When a (001)-oriented monoclinic hafnium dioxide surface in P2_1/c, no. 14 (5.2 Å film) is calculated with DFT (PBE), the conduction band minimum below the vacuum level is 2.78 eV. Experimentally, HfO2 (phase not stated) has an electron affinity of 2.5 eV.
We ran r2SCAN meta-GGA on a (110) film of lithium chloride (about 7 Å thick) and found that its conduction band minimum below the vacuum level is 1.18 eV.